Computed values

## SiO2 on the polar faces of 4H-SiC, Si atom (bonded to 3 C at 1.87 to 1.90 Å and 1 S at 2.27 Å; bonded to the added S; 0.8 Å into the 4H-SiC from the interface at the Si face (0001) of 4H-SiC) at a Si dangling bond (backed by three C) with added SH (charge 0; 0.8 Å into the amorphous SiO2 from the interface at the Si face (0001) of 4H-SiC) in a stack
PBEsol ΔSCF on HSE06 geometries results
remark: atoms' shifts narrowly missed their lab check; one small model of the interface; the frozen core made Si's shifts 12% too large in test molecules
Si 2p XPS chemical shift from the mean binding energy in the defect-free 4H-SiC interior: 0.65 eV
Si 2p ΔBE (initial-state part, ref. mean BE inside 4H-SiC without the defect): 0.61 eV
Si 2p final-state shift with respect to the mean line in the interior of pristine 4H-SiC: 0.04 eV